First-principles data

When Rb3At2IBr3Cl3 in Cm, #8 is calculated with r2SCAN, the formation energy is -1.30 eV per atom.

We ran RPA@r2SCAN on BaCa3O4 in Pm-3m, #221 and found that its formation energy is -2.95 eV per atom.